DFT results

GGA-PBE run on L12 ZrPt3 (Pm-3m, #221) finished: magnetic moment = 0.0 μ_B/atom
r2SCAN+D4 run on ordered PCl2.5I0.5Br (Cm, #8) finished: density = 2.47 g cm⁻³
r²SCAN run on Li1 Na2 Pd3 (P6_3/mmc, #194) finished: magnetic moment = 0.0 μ_B/atom
GGA-PBE run on Si1 Te1 Th1 (I4/mmm, #139) finished: calculated E_gap = 0.0 eV
r2SCAN+D4 run on Si2H2S3 (P-421c) finished: E_f = -0.5 eV/atom
r²SCAN run on B2 Ni1 W1 (Pnma, #62) finished: magnetic moment = 0.0 μ_B/atom
r2SCAN+rVV10 run on Li4NbO2F3 (P63/mmc) finished: volume = 9 Å³ per atom
r2SCAN+rVV10 run on Bi1 N4 Pb1 Th4 (P4/mmm, #123) finished: magnetic moment = 0.0 μ_B/atom